Calculated properties

transition-state theory on optB88-vdW//r2SCAN+rVV10 (no better than guessing on published processes) predicts that the initial uptake of (2,4-dimethylpentadienyl)(ethylcyclopentadienyl)ruthenium after the inhibitor trimethoxy(propyl)silane (100 Pa; a full layer wherever it stays) on bare Ru(0001) vs. a-SiO2 (4.1 OH/nm²) (precursor at 10 Pa) (remark: r2SCAN+rVV10 missed its lab check on sticking probabilities; first steps on ideal surfaces, not a film's selectivity; one patch of a glass that a learned potential made; the limits are for a further step that takes 1 s or no time; the slab has a lower form; this approach missed its lab check on selectivity; uptake on Ru(0001) may be too high; uptake on SiO2 is rough) has a lower bound on the uptake rate on Ru(0001) relative to that on SiO2 at 150 °C, as log10 of -16.3 and an orders of magnitude by which uptake on Ru(0001) is faster than on SiO2 at 150 °C, upper limit of -12.1.